Computed values

| Compound | Case | Method | Remark | Result |
|---|---|---|---|---|
| amorphous Ga-Zn oxide (Ga:Zn = 1:1) | Ga atom (bonded to 4 O at 1.80 to 1.88 Å), defect-free, quenched sample 3 | r2SCAN meta-GGA | such values missed their lab check; a learned potential made the glass | C_Q(⁷¹Ga) 13.9 MHz; ηQ 0.84 |
| amorphous Ga-Zn-O with Ga:Zn = 5:1 | Ga atom (bonded to 4 O; 3.95 Å from the defect) at an O vacancy (charge 0; the missing O was bonded to 3 Ga; nearest metals Ga at 1.4 Å, Ga at 1.6 Å, Ga at 2.0 Å, Ga at 2.8 Å and Zn at 3.1 Å) | LAK on r2SCAN geometries | such values missed their lab check; a learned potential made the glass | C_Q(⁷¹Ga) 12.9 MHz |
| non-crystalline In–Ga–Zn oxide with [In]:[Ga]:[Zn] = 3:2:1 | Ga atom (bonded to 5 O; 3.83 Å from the defect) at interstitial H (charge +1; as a hydroxyl; nearest metals Ga at 2.2 Å, Ga at 2.4 Å, Zn at 2.5 Å, In at 3.0 Å and In at 3.0 Å) | HSE06 on r2SCAN geometries | such values missed their lab check; a learned potential made the glass | C_Q(⁷¹Ga) -10.9 MHz |
| non-crystalline In–Ga–Zn oxide with [In]:[Ga]:[Zn] = 1:4:1 | Ga atom (bonded to 5 O; 3.30 Å from the defect) at interstitial H (charge -1; as a hydroxyl; nearest metals Ga at 2.4 Å, In at 2.7 Å, Ga at 3.0 Å, Ga at 3.3 Å and Ga at 3.4 Å) | LAK on r2SCAN geometries | such values missed their lab check; a learned potential made the glass; metals trap two of the electrons, and in HSE06 such forms are almost never as stable as charge +1; includes a lasting rearrangement of the glass | C_Q(⁷¹Ga) -15.0 MHz |
| amorphous In-Ga-O with In:Ga = 1:2 | Ga atom (with a share of the trapped electrons; neighbours O at 1.87, 1.95 and 1.97 Å; nearest metal Ga at 2.42 Å; 1.6 Å from the defect) at an O vacancy (charge 0; the missing O was bonded to 3 Ga; nearest metals Ga at 1.4 Å, Ga at 1.6 Å, Ga at 2.3 Å, In at 3.2 Å and In at 3.7 Å) | HSE06 on r2SCAN geometries | such values missed their lab check; a learned potential made the glass; includes a lasting rearrangement of the glass | C_Q(⁷¹Ga) -22.3 MHz; ηQ 0.83 |
| amorphous In-Ga-O with In:Ga = 1:5 | Ga atom (neighbours O at 1.81, 1.83, 1.88 and 2.07 Å; nearest metal Ga at 2.84 Å; 2.88 Å from the defect) at an O vacancy (charge +2; the missing O was bonded to 1 In and 2 Ga; nearest metals In at 2.3 Å, Ga at 2.5 Å, Ga at 2.9 Å, Ga at 3.1 Å and Ga at 3.3 Å) | LAK on r2SCAN geometries | such values missed their lab check; a learned potential made the glass; includes a lasting rearrangement of the glass | C_Q(⁷¹Ga) 35.2 MHz; ηQ 0.64 |
| amorphous In-Ga-Zn oxide (In:Ga:Zn = 2:3:1) | Ga atom (bonded to 5 O at 1.88 to 2.01 Å), defect-free, quenched sample 8 | HSE06 on r2SCAN geometries | such values missed their lab check; a learned potential made the glass; the sign means little, as η is near 1 | C_Q(⁷¹Ga) 10.3 MHz |
| non-crystalline In–Ga–Zn oxide with [In]:[Ga]:[Zn] = 1:3:6 | Ga atom (bonded to 5 O; to 4 O without the defect; 2.64 Å from the defect) at interstitial H (charge -1; as a hydroxyl; nearest metals Zn at 2.6 Å, Zn at 2.6 Å, Zn at 2.6 Å, Ga at 2.6 Å and Zn at 2.8 Å) | HSE06 on r2SCAN geometries | such values missed their lab check; a learned potential made the glass; it may ionize in a larger cell; metals trap two of the electrons, and in HSE06 such forms are almost never as stable as charge +1; includes a lasting rearrangement of the glass | C_Q(⁷¹Ga) 11.5 MHz |